First-principles data

O interstitial near the SiO2/4H-SiC(11-20) interface, 1.7 Å into the 4H-SiC from interface 2, bonded to 3 Si at charge +2, bonded to 1 C + 1 Si at charge -2 / HISS (remark: one site in one model; includes a wider rearrangement of the stack; the defect moves or rebonds away from this site; not converged with the cell's size; the same calculation in HSE06 missed its lab check) / U_eff (q = +1): -1.15 eV